Computed values

clean strained Si(001)-(2×1), ε∥ = −3.0%, reaction SiH2Cl2(g) → SiH2Cl* + Cl* (dissociative adsorption; the two halves go to the two atoms of one dimer) at whichever two nearby dimer atoms give the lowest path (bare Si and bare Si), surface cell area 2.22 nm² | transition-state theory on HSE06-D3(BJ)//r²SCAN+rVV10 (remark: r2SCAN+rVV10 missed its lab check on barriers) | log10 of the rate constant of crossing the barrier in s⁻¹ (from the adsorbed state, 800 °C) 11.3 | log10 of the rate constant of crossing the barrier in s⁻¹ (from the adsorbed state, 1000 °C) 11.4
a free-standing (100) film of 16 cation layers cut from tetragonal (P42/nmc) Hf0.5Zr0.5O2, indexed on a 3.6 × 3.6 × 5.2 Å cell, Hf and Zr in alternate planes, bare | r²SCAN+rVV10 (remark: not checked against measurements) | surface stress along the cell's 5.18 Å edge (positive if tensile) -5.34 N/m | surface stress perpendicular to the cell's 5.18 Å edge (positive if tensile) 9.25 N/m | magnitude of the shear surface stress along the cell's 5.18 Å edge 0.08 N/m
reaction cyclo[C(CH2CH3)CH2CHCHCHCH]* → PhEt* + H* on Ru(10-15), PhEt: ethylbenzene | r²SCAN+rVV10//rev-vdW-DF2 (remark: not checked against measurements) | reaction energy (each species adsorbed separately) -0.59 eV
hydroxylated (001) face of anatase-phase TiO2 bearing 4.7 terminal OH groups per square nanometer, C atom (in C5H16NSi, which has no bond to the surface; bonded to 3 H and N; one of 2 alike) of reacted SiMe3(NMe2) (turned into C5H16NSi (with H from the slab, with no bond to the surface)), θ = 0.78 nm⁻² | r²SCAN+rVV10 (remark: the real surface's full reconstruction is left out; other products may be lower) | bond length C-H 1.09 Å | bond length C-N 1.49 Å | height above the adsorbate-free surface's top heavy atom 2.1 Å
bare TiN(100), MoCl5 adsorbed on a full inhibitor layer of butyltrihydroxysilane (bound by Si(nBu)(OH)3 → SiC4H11O3* + ½ H2; 5.6 per nm²), 1.78 nm² cell | rev-vdW-DF2//r²SCAN+rVV10 (remark: not checked against measurements; its electronic state is in doubt; the adsorbed precursor is ionized, so this holds only at about one per cell) | molecular adsorption energy (negative if bound) -0.74 eV
the gas-phase protolysis Zn(C2H5)2 + HI → Zn(C2H5)I + C2H6 | PW6B95-D3(BJ)//ωB97X-D3(BJ) (remark: the same calculation in ωB97M-V missed its lab check on activation energies) | activation enthalpy at 298 K (from separated reactants, singlet path) 12.5 kJ/mol
gas-phase reaction TaF4(NEtMe) → TaHF4 + MeN=CHMe | PBE0-D3(BJ) (remark: not checked against measurements; the saddle lies below the separated products) | activation enthalpy at 298 K (one step) 169.3 kJ/mol | activation entropy at 298 K and 1 bar (one step) -13 J/(mol K)
amorphous 1:3:6 indium-gallium-zinc oxide, Ga atom (bonded to 4 O; 3.97 Å from the defect) at an O vacancy holding one H (charge -1; as H on metal; the missing O was bonded to 1 Ga and 3 Zn; nearest metals Ga at 1.7 Å, Zn at 2.0 Å, Zn at 2.7 Å, Zn at 3.1 Å and Zn at 3.2 Å) | HSE06 on r²SCAN geometries (remark: such values missed their lab check; a learned potential made the glass; it may ionize in a larger cell; metals trap two of the electrons, and in HSE06 such forms are almost never as stable as charge +1) | quadrupole coupling C_Q of ⁷¹Ga 21.4 MHz
corundum (aluminum(III) oxide), As substitutional on Al (As_Al), q = +2, w/o free-carrier scattering, directional avg. | HSE06 (partly with r²SCAN force constants) + T-matrix and Boltzmann transport (remark: the same calculation in r2SCAN missed its lab check on dopants that give free carriers; the defect's scattering is probably a little low) | threshold defect concentration (lowering the lattice thermal conductivity at 300 K by 10%) 5.2e+19 cm⁻³ | threshold defect concentration (lowering the lattice thermal conductivity at 300 K by 50%) 9.7e+20 cm⁻³
clean Cu(111), reaction Ta(NMe2)5 → Ta(NMe2)4* + NMe2* (Ta(NMe2)5 = pentakis(dimethylamido)tantalum) at a full inhibitor layer of butanethiol (bound by BuSH → C4H9S* + ½ H2; 6.1 per nm²), surface cell area 1.48 nm², p = 10 Pa | transition-state theory on r²SCAN+rVV10 (remark: not checked against measurements; a higher saddle may lie on the way; a product has no bond to the surface, and might desorb; a surface atom is drawn up, over an unknown barrier; from a constrained structure, not a true saddle; the product can fall back, so it assumes a further step that takes 1 s; with estimated vibrations) | log10 of the net rate per site in s⁻¹, ignoring competing reactions (150 °C) -44.1 | log10 of the net rate per site in s⁻¹, ignoring competing reactions (250 °C) -38.5 | log10 of the net rate per site in s⁻¹, ignoring competing reactions (350 °C) -34.7
gaseous SnI, name: tin monoiodide | ωB97M-V without VV10//ωB97X-D3(BJ) (remark: not checked against measurements) | mean static electronic polarizability 12.8 Å³
dangling bond of Si3≡Si• type near the Si(001)/Si2N2O interface, 1.0 Å into the Si from interface 2, total charge 0, reaction: Si• + H2 → Si-H + H | r²SCAN (remark: one path at one site in one model; the released atom ends up bonded, not free; an end point may not be fully relaxed; the path dips below its end; the same calculation in HSE06 missed its lab check) | reverse barrier 0.87 eV | reaction energy (final less initial state) -0.07 eV
dissociative electron attachment to gas-phase BiF4 yielding BiF3⁻ + F | r²SCAN-D4//ωB97X-D3(BJ) (remark: not checked against measurements) | thermochemical threshold energy at 0 K -0.26 eV
α-cristobalite SiO2(101) with 4.9 single silanols per nm², O atom (in C3H9O3Si; bonded to O and Si; accepting an H bond from O) of the adsorbed product of the step O-SiMe3* + O3 → O-SiMe2(OOOMe)* (earlier: SiMe3(NMe2) binds at O-H and loses NMe2 as HNMe2), coverage 0.61 per nm² | HSE06 ΔSCF on r²SCAN+rVV10 geometries (remark: its lab check passed, but had no case like this; the product may have lower forms; less sure, as electrons probably drifted into a level that the hole pulls down) | core-level O 1s binding energy (from the vacuum level of the adsorbate-free surface, calibrated to one measured line) 539.13 eV | core-level O 1s binding-energy shift (relative to the substrate's own line) 1.17 eV
4H-SiC (space group P6₃mc) in which B replaces 2.78% of the C atoms (1.3×10²¹ cm⁻³), periodically repeated neutral dopants, k site coordinated by 4 Si, r2SCAN lattice constants of the pristine host, site symmetry 3m, no SOC | TASK on r²SCAN geometries (remark: not checked against measurements; another form is close in energy, and other methods may prefer it; its carriers are neither clearly free nor bound) | shift of the conduction band edge on doping (aligned at the host's cores) 0.085 eV | spectral weight kept by the conduction band edge 99 % | share of the conduction band edge on B 1.0 % | spin splitting of the conduction band edge (minority minus majority) 0.008 eV
gas-phase silylation Ru(EtCp)(dmpd) + SiH4 → Ru(EtCp)(SiH3) + Hdmpd, Hdmpd: 2,4-dimethyl-1,3-pentadiene, dmpd: 2,4-dimethylpentadienyl | PW6B95-D3(BJ)//ωB97X-D3(BJ) (remark: not checked against measurements; the saddle lies below the separated products) | activation enthalpy at 298 K (from separated reactants, singlet path) 30.7 kJ/mol
gas-phase dissociative ionization e⁻ + AlH(OEt) → Al(OEt) + H⁺ + 2 e⁻ | r²SCAN-D4//ωB97X-D3(BJ) (remark: not checked against measurements) | thermochemical threshold energy at 0 K 15.27 eV
8-formula-unit BaTiO3 perovskite supercell with 6 Hf substituted for Ti, one quasi-random cell, stress-free, space group Pmc21, pseudocubic axes a ≤ b ≤ c | DFT-LDA (remark: the same calculation in PBEsol on the r2SCAN+rVV10 structure missed its lab check; its symmetry isn't settled) | optical permittivity along a 5.06 | optical permittivity along b 5.07 | optical permittivity along c 4.91
(Mg, Zr)-codoped w-GaN with Mg on 16.7% and Zr on 16.7% of cation sites, (0001) epitaxial film, 0% biaxial strain, alloy modeled by one Ga32Mg8Zr8N48 SQS | r²SCAN+rVV10 (remark: not checked against measurements) | electromechanical coupling kt² 10.3 %
unimolecular decomposition of TiF4(OH2)(g) to TiF3(OH2)(g) and F(g) | PBE0-D3(BJ)//ωB97X-D3(BJ) (remark: not checked against measurements) | bond dissociation energy at 0 K 5.35 eV
monoclinic hafnium(IV) oxide in #14, Al substitutional on Hf neighboring a N substitutional on O (Al_Hf–N_O), charge +2, on the O site with 3 Hf at 2.04 to 2.14 Å, atom: Hf with 6 O at 2.03 to 2.22 Å and 1 N at 2.43 Å, 2.2 Å from the defect | PBEsol ΔSCF on r²SCAN geometries (remark: such values missed their lab check, which had only other elements; the frozen core may make Hf's shifts 10 to 20% too large) | core-level Hf 4f binding-energy shift (relative to the perfect crystal) 0.41 eV
fluorinated (-111) face of monoclinic-phase ZrO2 carrying 18.0 fluorine atoms per square nanometer, surface F atom (bonded to 3 Zr; 1.5 Å below the surface's top heavy atom; one of 3 alike) | r²SCAN+rVV10 (remark: the surface is metastable, as it has a lower form) | shortest bond length F-Zr 2.07 Å | longest bond length F-Zr 2.41 Å
the gas-phase ion-pair formation e⁻ + GeMeI3 → GeI3⁻ + CH3⁺ + e⁻ | B2GP-PLYP-D3(BJ)//ωB97X-D3(BJ) (remark: not checked against measurements) | thermochemical threshold energy at 0 K 9.01 eV
structural model 3 of SiO2 on (001)-oriented Si, added F atom (bonded to 1 Si at 1.58 Å; 5.4 Å into the amorphous SiO2 from the interface) at an O dangling bond (backed by one Si) with F in place of the O (charge 0; 5.4 Å into the amorphous SiO2 from the interface) in a stack | HSE (remark: one small model of the interface) | intrinsic-atomic-orbital (IAO) charge of F (ground state) -0.55 e
aluminium nitride (AlN) in #186, nitrogen recoil atom, wurtzite phase, 20.6 eV PKA bonded to 4 Al, 192 atoms, T = 0 K, launched ~3° off [11-20] and 38° off the vector to a bonded neighbor, aimed to miss the N atom 3.1 Å ahead by 0.2 Å, one MD run | r²SCAN molecular dynamics | potential energy over the perfect crystal's (at 2.7 fs) 2.31 eV | potential energy over the perfect crystal's (at 3.41 fs) 3.65 eV | potential energy over the perfect crystal's (at 5.75 fs) 7.83 eV | potential energy over the perfect crystal's (at 8.47 fs) 7.77 eV | potential energy over the perfect crystal's (at 12.34 fs) 9.15 eV | potential energy over the perfect crystal's (at 18.09 fs) 12.24 eV
second intermediate in the aqueous cleavage of the Si-O bond of Si(OH)2F-OSiH3 (a cluster model of SiO2) by water (helped by F⁻), 3 further explicit waters, etchant at 1 mol/L, associative path; at this point: adduct | ωB97M-V/SMD//B3LYP-D4 | Si-O Wiberg bond order (bond to the leaving group) 0.54 | intrinsic atomic orbital charge on the central Si 1.91 e | intrinsic atomic orbital charge on the leaving O -1.02 e
amorphous InGaZnO4 quenched at 270 K/ps, O atom (bonded to 1 In, 1 Ga and 2 Zn; 2.78 Å from the defect) at an O vacancy (charge 0; the missing O was bonded to 1 In and 2 Ga; nearest metals Ga at 1.7 Å, In at 2.0 Å, Ga at 2.1 Å, Ga at 3.0 Å and Zn at 3.3 Å) | r²SCAN (remark: such values missed their lab check; a learned potential made the glass) | quadrupole coupling C_Q of ¹⁷O 1.96 MHz | field-gradient asymmetry η 0.67
bare W(100), one impact of a neutral 8 eV He atom, incident along the normal, on a line that passes 1.63 Å from W at the top and 1.06 Å from W 1.5 Å below the top, slab at 0 K, depths below the host's highest atom, negative above it | r²SCAN molecular dynamics (remark: one trajectory, not a mean) | kinetic energy of the projectile (at 23.4 fs) 1.11 eV | kinetic energy of the projectile (at 26.6 fs) 1.44 eV | kinetic energy of the projectile (at 39.5 fs) 3.39 eV | kinetic energy of the projectile (at 48.3 fs) 5.89 eV | kinetic energy of the projectile (at 52 fs) 6.54 eV | kinetic energy of the projectile (at 59.2 fs) 6.92 eV
the reaction MoH2Cp2* → MoHCp2* + H* on Mo(110) precovered with 1.1 (Cp) per nm², 1.75 nm² cell | rev-vdW-DF2 (remark: this method missed its lab check on clean surfaces' barriers; the barrier may be far too high, as the path may not begin at the reactant's lowest pose; only an estimate, as no saddle converged) | energy of the transition state relative to the gas-phase reactant -3.95 eV
Cu2O(100) surface bearing 5.6 bridging OH groups per nm², representing the native oxide of copper, reaction O-H* + HfCl4 → O-HfCl3* + HCl at a full inhibitor layer of butylphosphonic acid (bound by BuPO3H2 + OH* → PC4H10O3* + H2O; 5.6 per nm²), less one molecule per cell,, surface cell area 1.43 nm², p = 10 Pa | transition-state theory on rev-vdW-DF2//r²SCAN+rVV10 (remark: not checked against measurements; from a constrained structure, not a true saddle; the reference layer relaxed to a lower form; the true top may be higher; with estimated vibrations) | Arrhenius activation energy of the reaction from the adsorbed state (250 °C) 1.51 eV | log10 of the rate constant of the reaction from the adsorbed state in s⁻¹ (250 °C) -2.0 | log10 of the reaction probability per collision (250 °C) -15.4
the gas-phase dissociative electron attachment e⁻ + B(NH2) → B⁻ + NH2 | CCSD(T)//ωB97X-D3(BJ) (remark: not checked against measurements) | thermochemical threshold energy at 0 K 5.25 eV
surface reaction IrCl(CO)3_ads → IrCl(CO)2_ads + CO_ads over Ir(111) | rev-vdW-DF2 (remark: this method missed its lab check; it probably has a faster way to split) | activation barrier from the adsorbed reactant 0.02 eV | energy of the transition state relative to the gas-phase reactant -3.31 eV